First-principles data

Formula, System, Theory, Remark, Energy of dissociation at 0 K [eV]
gas-phase fragmentation [NbO(OH)]⁺ → [NbO]⁺ + OH, -, ωB97M-V//ωB97X-D3(BJ), not checked against measurements, 4.39
the gas-phase dissociation n-C3F7OCF=CF2⁺ → CF2OCFCF2⁺ + C2F5, parent molecule: perfluoro(propyl vinyl ether), ωB97M-V//ωB97X-D3(BJ), not checked against measurements, 2.48
bond cleavage in gaseous ReS3⁻ yielding ReS2⁻ and a neutral S atom, -, ωB97M-V//ωB97X-D3(BJ), "not checked against measurements; unsure, as CCSD(T) disagrees", 5.48
the gas-phase dissociation SiH2(NEtMe)⁺ → SiH2 + NEtMe⁺ (rearranged), -, ωB97M-V//ωB97X-D3(BJ), not checked against measurements, 1.89
gas-phase dissociation HfCl4(thf)⁻ → HfCl3(thf)⁻ + Cl, thf: tetrahydrofuran, ωB97M-V//ωB97X-D3(BJ), not checked against measurements, 5.10
breakup of the free negative ion ZnHCl⁻ into ZnCl and H⁻ fragments, -, ωB97M-V//ωB97X-D3(BJ), not checked against measurements, 2.91
bond cleavage in gaseous InH3⁻ yielding InH2⁻ and a neutral H atom, -, ωB97M-V//ωB97X-D3(BJ), not checked against measurements, 2.21
reaction Mo(CO)4(NH3)⁺(g) → Mo(CO)4(g) + NH3⁺(g), -, ωB97M-V//ωB97X-D3(BJ), not checked against measurements; far from the other functionals, 4.30
VO(OH)⁺ + O dissociation pathway of isolated VO2(OH)⁺, -, ωB97M-V//ωB97X-D3(BJ), "not checked against measurements; unsure, as CCSD(T) disagrees; the double hybrid and the other functionals disagree", 2.75
breakup of the free negative ion ReO(NH2)⁻ into Re(NH2) and O⁻ fragments, -, ωB97M-V//ωB97X-D3(BJ), not checked against measurements; a ground state's spin is unsure, 6.54
reaction SiH3Br⁺(g) → SiH2Br(g) + H⁺(g), -, ωB97M-V//ωB97X-D3(BJ), not checked against measurements, 6.86
breakup of the free negative ion GaF2Cl⁻ into GaF2 and Cl⁻ fragments, -, ωB97M-V//ωB97X-D3(BJ), not checked against measurements, 2.37
gas-phase dissociation ZnEt(tBu)⁻ → Zn(tBu) + C2H5⁻, -, ωB97M-V//ωB97X-D3(BJ), not checked against measurements; the ion is at best metastable, 2.59
gas-phase dissociation CrO2H(OiPr)⁻ → CrO2(OiPr)⁻ + H, -, ωB97M-V//ωB97X-D3(BJ), not checked against measurements; the double hybrid and the other functionals disagree, 2.28
reaction TeO2Br2⁺(g) → TeOBr2(g) + O⁺(g), -, ωB97M-V//ωB97X-D3(BJ), not checked against measurements, 5.09
gas-phase dissociation GeMe2I2⁺ (rearranged) → GeMe2I⁺ + I, -, ωB97M-V//ωB97X-D3(BJ), not checked against measurements, 0.87